{"formula": "Ga₅NiCo₄", "sg": "P4/m", "xc": "r²SCAN", "largest atomic moment [μB]": 0.90, "magnetisation [T]": 0.00, "size of the spin polarisation at Fermi level [%]": 0.00, "lead of parallel spins over the best other order [meV per magnetic atom]": -15}
{"formula": "InC₂", "sg": "P2₁/c", "xc": "r2SCAN+rVV10", "density [g/cm³]": 5.26, "energy above competing phases [meV/atom]": 16, "cohesive energy [eV/atom]": 6.01, "states at Fermi level [per eV per atom]": 0.17}
{"formula": "Ag3SbO3", "sg": "P-62m", "xc": "r2SCAN+rVV10", "volume [Å³ per atom]": 15.1}
{"formula": "NbTi₃C₄", "sg": "Cmmm", "xc": "r²SCAN", "volume [Å³ per atom]": 10.4}
{"formula": "Sn₄AuCs₅", "sg": "R-3", "xc": "r2SCANh", "computed band gap [eV]": 1.34}
{"formula": "MnTl₃O₆", "sg": "Ibca", "xc": "r2SCAN+U+rVV10", "volume [Å³ per atom]": 13.6}
{"formula": "Sr₄Sb₂Te", "sg": "I-42d", "xc": "G₀W₀@r2SCAN (with r2SCAN's spin-orbit coupling added)", "computed least direct gap by G0W0 with spin-orbit coupling [eV]": 2.26, "computed excess of the least direct gap over the band gap by G0W0 with spin-orbit coupling [eV]": 0.05}
{"formula": "chalcopyrite zinc silicon nitride", "xc": "a learned potential, at 300 K with vibrations, on a structure that the potential relaxed and DFT didn't", "volume at 300 K with vibrations by a learned potential [Å³ per atom]": 10.30}
{"formula": "AgCu₃PO₂", "sg": "P-1", "xc": "r2SCAN+rVV10", "density [g/cm³]": 6.75, "energy above competing phases [meV/atom]": 61, "cohesive energy [eV/atom]": 4.36, "states at Fermi level [per eV per atom]": 0.17}
{"formula": "potassium hexafluorophosphate (KPF₆)", "sg": "R-3", "xc": "r²SCAN", "computed band gap [eV]": 8.61}
{"formula": "RuCu₂O₃", "sg": "R-3m", "xc": "r²SCAN", "volume [Å³ per atom]": 10.8}
{"formula": "Pd₄Fe₁₂N₃", "sg": "Im-3m", "xc": "r²SCAN", "density [g/cm³]": 8.51, "energy above competing phases [meV/atom]": 30, "cohesive energy [eV/atom]": 4.67, "states at Fermi level [per eV per atom]": 0.54}
{"formula": "Fe₂MgSr", "sg": "I4/mmm", "xc": "r²SCAN", "density [g/cm³]": 3.91, "energy above competing phases [meV/atom]": 229, "cohesive energy [eV/atom]": 3.02, "states at Fermi level [per eV per atom]": 0.49}
{"formula": "ScCoTe", "sg": "F-43m", "xc": "HSE", "computed least direct gap [eV]": 1.71}
{"formula": "Ga2V4S7", "sg": "R3m", "xc": "r²SCAN", "energy of formation [eV per atom]": -1.13}
{"formula": "MoZn₂SiN₄", "sg": "Cmmm", "xc": "the learned potential PET-MAD, at its own relaxed structure and not DFT's", "volume in a learned potential, at its own relaxed structure [Å³ per atom]": 11.78, "formation energy in a learned potential, at its own relaxed structures [eV per atom]": -0.506, "energy above rivals in a learned potential, at its own relaxed structures [meV per atom]": 200}
{"formula": "GaScO₂", "sg": "P2₁/m", "xc": "r²SCAN", "density [g/cm³]": 4.48, "energy above competing phases [meV/atom]": 130, "cohesive energy [eV/atom]": 5.86, "states at Fermi level [per eV per atom]": 0.06}
{"formula": "CrFe₂LuO₆", "sg": "R3", "case": "(01-12) face", "xc": "r2SCAN+U", "surface energy [J/m²]": 1.37}
{"formula": "Mo₃ScO₆", "sg": "Ia-3", "xc": "r2SCAN+U", "bulk modulus [GPa]": 181}
{"formula": "GaTe2O4F3", "sg": "Pc", "xc": "HSE06+D3", "volume [Å³ per atom]": 15.9}
{"formula": "CdNaAs", "sg": "Pnma", "xc": "r2SCAN with spin-orbit coupling", "inversion energy by r2SCAN (negative if inverted) [eV]": 0.05}
{"formula": "NbTeF2", "sg": "P-1", "xc": "r2SCAN+rVV10", "computed least direct gap [eV]": 0.36}
{"formula": "BiFe", "sg": "C2/m", "xc": "r2SCAN+rVV10", "density [g/cm³]": 9.46, "energy above competing phases [meV/atom]": 84, "cohesive energy [eV/atom]": 3.65, "states at Fermi level [per eV per atom]": 0.51}
{"formula": "Cu4Ti3O8", "sg": "P2/m", "xc": "r²SCAN", "volume [Å³ per atom]": 12.0}
{"formula": "Ba3IrO5", "sg": "Pnnm", "xc": "r2SCAN+rVV10", "volume [Å³ per atom]": 16.4}
{"formula": "SrYAlTiO6", "sg": "P21", "xc": "r²SCAN", "density [g/cm³]": 5.24, "cohesive energy [eV/atom]": 6.64}
{"formula": "BaMo2Te4", "sg": "P-1", "xc": "r²SCAN", "volume [Å³ per atom]": 29.4}
{"formula": "NiZnSrO₃", "sg": "C2/m", "xc": "r2SCAN+U", "remark": "the magnetic order is undecided", "largest atomic moment [μB]": 1.67, "magnetisation [T]": 0.33, "lead of parallel spins over the best other order [meV per magnetic atom]": 0.0}
{"formula": "FeMnGeO₄", "sg": "Pnma", "xc": "r2SCAN+U+rVV10", "energy of formation [eV per atom]": -1.84}
{"formula": "BaInAlSi", "sg": "Pmc21", "xc": "r²SCAN", "net moment [μB per atom]": 0.00}
{"formula": "Sr2Y2Se5", "sg": "Cmcm", "xc": "r²SCAN", "net moment [μB per atom]": 0.00}
{"formula": "MnCuO₂", "sg": "C2/c", "xc": "r2SCAN+U", "density [g/cm³]": 5.48, "expt.": "MnCuO2 (crednerite, C2/m): density = 5.46 g/cm³ (calculated from X-ray cell)"}